{"formula": "BiScMg2O6", "sg": "R3", "xc": "PBEsol", "electron effective mass m* [m₀]": 0.49}